DFT results

formula & space group & case & method & remark & result \\
\hline
an N vacancy near the interface of pseudomorphic Al0.25Ga0.75N on GaN(0001) & - & 0.9 Å into the GaN from interface 2, the N face, (000-1), of GaN against Al0.25Ga0.75N, total charge +2, reaction: H in the N vacancy → the vacancy + H on a nearby anion & r²SCAN + transition-state theory with a kT/h prefactor & one path at one site in one model; not checked against measurements & log10 of the ZPE-corrected forward rate constant in s⁻¹ at 125 °C -15.2; log10 of the ZPE-corrected forward rate constant in s⁻¹ at 400 °C -3.5; log10 kr (s⁻¹, ZPE-corrected, T = 125 °C) 5.2; log10 kr (s⁻¹, ZPE-corrected, T = 400 °C) 8.6 \\
CCHCH2CHCCHCO* → CCHCH2CHCCHC* + O* on Pt(111) & - & - & optB88-vdW//rev-vdW-DF2 & the same calculation in rev-vdW-DF2 missed its lab check & transition-state energy relative to the adsorbed reactant 2.79 eV \\
zinc-blende ZnS & F-43m & vacancy of Zn, net spin 1 μB at charge +1 and 0 μB at charge 0 & HISS & the carrier changes its orbital on the way; such barriers missed their lab check, and real ones can be far lower & activation barrier for capture of a hole at charge 0, Marcus model 0.01 eV \\
NbN (niobium nitride) & P-6m2 & Mn diffusing by the vacancy mechanism, occupying the N lattice site, associated with a missing N atom & optB86b-vdW on r²SCAN geometries & the same calculation in r2SCAN missed its lab check; an upper bound; a lower path may be missing & diffusion activation energy at constant vacancy concentration 2.56 eV \\
amorphous ternary oxide containing indium and zinc in a mole ratio of 1 to 5 & - & O atom (bonded to 1 In and 3 Zn; 2.84 Å from the defect) at interstitial H (charge +1; as a hydroxyl; nearest metals Zn at 2.2 Å, Zn at 2.4 Å, Zn at 2.5 Å, Zn at 2.6 Å and Zn at 3.0 Å) & LAK on r²SCAN geometries & such values missed their lab check; a learned potential made the glass; includes a lasting rearrangement of the glass & nuclear quadrupole coupling constant C_Q of ¹⁷O -1.69 MHz \\
diffusion of the interstitial O along the coincidence interface of Si-terminated NiSi2(111) with Ta-terminated WC-type TaN(0001) & - & matched at 7:12 surface cells, rotated by 10.9°, TaN strained by -1% and -1% & GGA-PBEsol & the same calculation in r2SCAN missed its lab check; an idealized interface & segregation energy referenced to the identical defect in bulk NiSi2 (negative values favor segregation) -2.02 eV \\
dissociation of adsorbed AlHI into AlH* and I* on Al-terminated ZrAl3(110) (D0₂₃ structure) & - & - & optB88-vdW//rev-vdW-DF2 & the same calculation in rev-vdW-DF2 missed its lab check & transition-state energy relative to the adsorbed reactant 0.06 eV \\
a single Ag adatom at a B step (with a triangular microfacet) of Ru(0001) & - & - & RPBE & the same calculation in r2SCAN+rVV10 missed its lab check on metal adatoms & adsorption energy at the step foot, relative to the free atom (negative = bound) -2.360 eV \\
amorphous multicomponent oxide with In, Ga and Zn cations in a mole ratio of 3:1:1 & - & O atom (bonded to 1 In and 2 Ga at 1.85 to 2.16 Å), defect-free, melt-quenched sample 8 & LAK on r²SCAN geometries & such values missed their lab check; a learned potential made the glass & nuclear quadrupole coupling constant C_Q of ¹⁷O 5.98 MHz \\
Ga atom occupying an Mo site in amorphous Mo2C & - & mean value over the sites sampled & r2SCAN meta-GGA & not checked against measurements; a learned potential made the glass; only 1 site gave a value; sites were chosen for an easy hop of the host's atom & migration barrier into a neighboring Mo vacancy 0.73 eV; vacancy-assisted diffusion activation energy measured from the Mo self-diffusion value (difference of migration barriers, less the binding to the vacancy) -0.18 eV \\
MgO (magnesium oxide) & Fm-3m & B replacing Mg, total spin moment of 1 μB in the 0 charge state and 0 μB in the -1 charge state & DD-r²SCAN & - & ΔQ in the one-dimensional configuration coordinate diagram (0/-1) 4.23 amu^½ Å; largest shift in atomic position between the relaxed 0 and -1 charge states 0.66 Å \\
hydroxylated bixbyite Y2O3(111) surface with 3.1 bridging OH groups per nm² & - & O atom (in C2H5O; bonded to C, and to Y of the surface; accepting 2 H bonds from O) of reacted EtOH (split into C2H5O (on Y) and H (on O)), at a coverage of 0.52/nm² & r²SCAN on r²SCAN+rVV10 geometries & other products may be lower & atoms-in-molecules (AIM) charge on O in the ground state -1.31 e; final-state Bader charge of O, including the core-hole charge -0.75 e; gain in QTAIM electron population of the adsorbate due to the core hole (exaggerates the charge transfer) 0.20 \\